| Crystal | System | Functional | Remark | Result |
|---|---|---|---|---|
| bcc Mo(110)/melt-quenched TiN/bcc Mo(110) junction with a TiN thickness of about 10 Å | the lowest in energy of 3 small samples, listed from the bottom up, close-packed rows parallel | DFT (r2SCAN) | a learned potential made the glass; the film has reacted with the leads | mean net Bader charge on interlayer N -1.72 e; mean net Bader charge on interlayer Ti 1.59 e |
| pair of C11b MoSi2(110) leads with 7.1 × 10¹⁴ atoms cm⁻² of N between them | listed from the bottom up, close-packed rows parallel | DFT (r2SCAN) | an idealized interface | mean net Bader charge on interlayer N -2.24 e; nearest-neighbour N–Si spacing (minimum) 1.72 Å; nearest-neighbour N–Mo spacing (minimum) 2.11 Å |
| CsCl-type NiAl(110) / about 10 Å of melt-quenched Ti3SiN4 / CsCl-type NiAl(110) junction | the lowest in energy of 3 small samples, listed from the bottom up, close-packed rows parallel | DFT (r2SCAN) | a learned potential made the glass | mean net Bader charge on interlayer N -1.82 e; mean net Bader charge on interlayer Si 1.36 e; mean net Bader charge on interlayer Ti 1.81 e |
| the bcc Mo(110) / 12.5 N atoms per nm² / bcc Mo(110) junction | listed from the bottom up, close-packed rows parallel | DFT (r2SCAN) | an idealized interface | mean net Bader charge on interlayer N -1.43 e; nearest-neighbour N–Mo spacing (minimum) 2.10 Å |
| CsCl-structured RuAl(110) on both sides of 7.9 N atoms per square nanometre | listed from the bottom up, close-packed rows parallel | DFT (r2SCAN) | an idealized interface; a lower structure may exist | mean net Bader charge on interlayer N -1.77 e; nearest-neighbour N–Al spacing (minimum) 1.82 Å; nearest-neighbour N–Ru spacing (minimum) 2.05 Å |
| bcc W(110)/melt-quenched TaN/bcc W(110) junction with a TaN thickness of about 5 Å | the lowest in energy of 3 small samples, listed from the bottom up, close-packed rows parallel | DFT (r2SCAN) | a learned potential made the glass; the film has reacted with the leads | mean net Bader charge on interlayer N -1.66 e; mean net Bader charge on interlayer Ta 1.53 e |
| hcp Ru(0001) / melt-quenched TaN (thickness ≈ 20 Å) / hcp Ru(0001) trilayer | the lowest in energy of 3 small samples, listed from the bottom up, close-packed rows parallel | DFT (r2SCAN) | a learned potential made the glass | mean net Bader charge on interlayer N -1.67 e; mean net Bader charge on interlayer Ta 1.74 e |
| the MnP-type NiSi(010) / about 10 Å of melt-quenched TiN / MnP-type NiSi(010) junction | the lowest in energy of 3 small samples, listed from the bottom up, close-packed rows parallel | DFT (r2SCAN) | a learned potential made the glass | mean net Bader charge on interlayer N -1.74 e; mean net Bader charge on interlayer Ti 1.75 e |
| the hcp Ru(0001) / 7.3 N atoms per nm² / CsCl-type NiAl(110) junction | listed from the bottom up, matched at 13:7 surface cells, strained by up to 1.1%, close-packed rows parallel | DFT (r2SCAN) | an idealized interface; a lower structure may exist | mean net Bader charge on interlayer N -1.82 e; nearest-neighbour N–Al spacing (minimum) 1.90 Å; nearest-neighbour N–Ni spacing (minimum) 1.86 Å; nearest-neighbour N–Ru spacing (minimum) 1.99 Å |
| L12 Al3Sc(111) / about 10 Å of melt-quenched TiN / L12 Al3Sc(111) junction | the lowest in energy of 3 small samples, listed from the bottom up, close-packed rows parallel, the two leads twinned | DFT (r2SCAN) | a learned potential made the glass; the film has reacted with the leads | mean net Bader charge on interlayer N -1.91 e; mean net Bader charge on interlayer Ti 1.48 e |
| the Si-terminated fluorite CoSi2(111) / 3.3 N atoms per nm² / Si-terminated fluorite CoSi2(111) junction | listed from the bottom up, close-packed rows parallel, the two leads aligned | DFT (r2SCAN) | an idealized interface; a lower structure may exist | mean net Bader charge on interlayer N -2.31 e; nearest-neighbour N–Si spacing (minimum) 1.70 Å; nearest-neighbour N–Co spacing (minimum) 2.05 Å |
| the bcc Mo(110) / 7.5 N atoms per nm² / CsCl-type NiAl(110) junction | listed from the bottom up, matched at 9:6 surface cells, strained by up to 2.5%, each crystal's close-packed rows turned from the last one's by 16° | DFT (r2SCAN) | an idealized interface; a lower structure may exist | mean net Bader charge on interlayer N -1.51 e; nearest-neighbour N–Al spacing (minimum) 2.96 Å; nearest-neighbour N–Ni spacing (minimum) 3.23 Å; nearest-neighbour N–Mo spacing (minimum) 2.01 Å |
| the bcc W(110) / 7 N atoms per nm² / bcc W(110) junction | listed from the bottom up, close-packed rows parallel | DFT (r2SCAN) | an idealized interface | mean net Bader charge on interlayer N -1.62 e; nearest-neighbour N–W spacing (minimum) 2.06 Å |
| CsCl-structured RhAl(110) on both sides of 8 N atoms per square nanometre | listed from the bottom up, close-packed rows parallel | DFT (r2SCAN) | an idealized interface | mean net Bader charge on interlayer N -2.00 e; nearest-neighbour N–Al spacing (minimum) 2.05 Å; nearest-neighbour N–Rh spacing (minimum) 2.15 Å |